Computed values

MgZnGeO4 (Imma) / MN15 / energy of mixing from Mg2GeO4 and Zn2GeO4 in the Fd-3m structure -2.417 meV/atom